## Mn-Pd-Ga compound Mn₁₃Pd₇Ga [I4mm, #107]
r²SCAN results
formation energy from the elements: -0.36 eV/atom

## Mg₁₇Ni₈Al₈SiO₁₇ [P4/mmm, #123]
r²SCAN results
formation energy from the elements: -2.15 eV/atom

## cubic Hf3N4 [I-43d]
r²SCAN results
formation energy from the elements: -1.79 eV/atom

## NaMgIrH₆ (sodium magnesium iridium hydride) [P4̄3m, #215]
r²SCAN results
formation energy from the elements: -0.48 eV/atom

## orthorhombic-I HfO₂
r²SCAN results
formation energy from the elements: -3.79 eV/atom
experiment: HfO2 (monoclinic, P21/c): formation enthalpy = -1144.7 kJ/mol, or -3.9547 eV/atom (298 K)

## InCrO₂ (indium chromium oxide) [R3̄m, #166]
r²SCAN+U results
formation energy from the elements: -1.87 eV/atom

## MnBr₂ (manganese bromide) [R3m, #160]
r²SCAN+U+rVV10 results
formation energy from the elements: -1.22 eV/atom
experiment: MnBr2 (hexagonal, P-3m1): formation enthalpy = -384.9 kJ/mol (298 K)

## MnCo₂B₄ (manganese cobalt boride) [Immm, #71]
r²SCAN results
formation energy from the elements: -0.28 eV/atom